We ran PBEsol on hexagonal Fe6MgP4 (P-6m2, hexagonal) and found that its heat of formation is -0.66 eV/atom. When rhombohedral N4NbZr3 (R-3m, rhombohedral) is calculated with HISS, the calculated E_g is 0.00 eV. We ran MGGAC on a (110)-oriented tetragonal BiGa2P surface (I-42d, tetragonal) (8.3 Å slab) and found that its calculated E_g is 1.26 eV. When a (11-20)-oriented hexagonal AsN2SZr4 surface (P-6m2, hexagonal) (5.1 Å slab) is calculated with r2SCAN, the WF is 3.45 eV. We ran HSE06 on the (010) surface of TiPdSi (Pnma) (3.7 Å film) (remark: doubtful: it includes the strain energy of another functional's geometry) and found that its E_surf is 2.06 J/m². We ran r2SCAN on O on the S site (OS) in stannite CZGeS (I-42m, tetragonal) (1 of 16 replaced) and found that its ΔE_sub is -0.59 eV. When a sheet of TaNi2S3 (P21/m) (2 layers) is calculated with r²SCAN+D3(BJ), the WF is 5.38 eV. We ran PBEsol on a (100)-oriented orthorhombic Mg3S2Se surface (Immm, orthorhombic) (7.4 Å slab) and found that its E_surf is 0.88 J/m². We ran HSE06 on tetragonal ordered Mg0.4Hg0.6Te0.8Se0.2 (I-4m2, tetragonal) and found that its average volume per atom is 33.0 Å³/atom. We ran PBEsol on hexagonal Co6Si6Ta (P6/mmm, hexagonal) and found that its B_0 is 236 GPa. When tetragonal BaO4Ru (I41/a, tetragonal) is calculated with HSE06 (remark: not the ground state), the highest spin magnetic moment among all atomic sites is 1.140 μB. We ran r2SCAN on monoclinic ordered BaHf0.5Zr0.5Sn2O7 (C2, monoclinic) and found that its BaZrSn2O7–BaHfSn2O7 mixing energy (C2 endmembers as reference) is 0.180 meV per atom. We ran optPBE-vdW on a (110)-oriented tetragonal Al5CoCu2Ni2 surface (P4mm, tetragonal) (8.2 Å slab) (remark: doubtful) and found that its DOS spin polarization near E_F is -4.64 %. Experiment gives LaCl3 (P63/m) a formation enthalpy of -253.1 kcal/mol (298 K). When hexagonal lanthanum trichloride is calculated with r2SCAN, the heat of formation is -2.79 eV/atom. We ran PBEsol on a (10-10)-oriented rhombohedral AgCrTe2 surface (R-3m, rhombohedral) (3.4 Å slab) and found that its E_surf is 0.58 J/m². We ran PBEsol on Pb substituting for Si (site 4 of 4) in Sn3Si4Ge7 (Imm2) (1 in 8) and found that its ΔE_sub is 0.61 eV. We ran HSE06+D3(BJ) on monoclinic ordered Mg1.5Zn0.5SnO3 (Pm, monoclinic) and found that its calculated largest energy gap near the Fermi level is 2.846 eV and its calculated energy separation between the highest filled and lowest empty states is 2.846 eV. We ran HSE06 on a (10-10)-oriented rhombohedral BaIn4IrRh2 surface (R-3m, rhombohedral) (6.5 Å slab) and found that its WF is 3.62 eV. When trigonal CInNZr3 (P-3m1, trigonal) is calculated with HSE03, the near-Fermi-level density of states (DOS, window half-width ≈ 0.4 eV) is 0.330 states/eV per atom. When a (110) film of Sc5GeS4 (about 12 Å thick ({210} on the underlying cubic axes), with Lu for the outermost Sc) is calculated with HSE06, the near-Fermi-level density of states (DOS, window half-width ≈ 0.2 eV) is 0.379 states/eV per atom. We ran LDA on hexagonal CaCuSb (P63/mmc, hexagonal) (remark: doubtful: the average over energy may be far from the value at the Fermi level itself, and can even change the other way) and found that its near-Fermi-level density of states (DOS, window half-width ≈ 0.4 eV) is 0.208 states/eV per atom. When trigonal AlLaO6W (P312, trigonal) is calculated with PBEsol, the VRH shear modulus G is 56.67 GPa, the Young's modulus E in the Hill approximation is 150.9 GPa, the elastic stiffness c11 is 274.8 GPa, the elastic stiffness c12 is 128.3 GPa and the elastic stiffness c13 is 97.53 GPa. We ran r²SCAN+D3(BJ) on rhombohedral HfPt2S6 (R-3, rhombohedral) and found that its length of lattice vector a is 6.061 angstrom and its unit-cell edge length c is 17.28 angstrom. When neutral interstitial O (O_i) in monoclinic Al2Ca6O (C2/m, monoclinic) (36 atoms per supercell) is calculated with r2SCAN, the near-Fermi-level density of states (DOS, window half-width ≈ 0.4 eV) is 0.620 states/eV per atom.